Computed values

crystal	space group	functional	remark	result
tetragonal RuCo₂AlC	#123	DFT-LDA	doubtful: the smearing may have much effect on the result	electronic DOS in a window of about ±0.2 eV centered on the Fermi energy 0.726 states/eV per atom; max. atomic spin moment m_s 0.000 μ_B
rhombohedral PbBi₂S₄	#166	evGW@r2SCAN	-	theoretical E_gap 1.27 eV